When monoclinic Al₅CuPt₂ (space group Pm, no. 6) (biaxial ε_∥ = +3%, (010) plane) is calculated with TPSS, the DOS near E_F (about ±0.2 eV) is 0.330 states/eV per atom.
We ran PBE on hR3-calcium disilicide and found that its DOS near E_F (about ±0.2 eV) is 0.235 states/eV per atom and its mean carrier speed at the Fermi energy is 4.038 10⁵ m/s.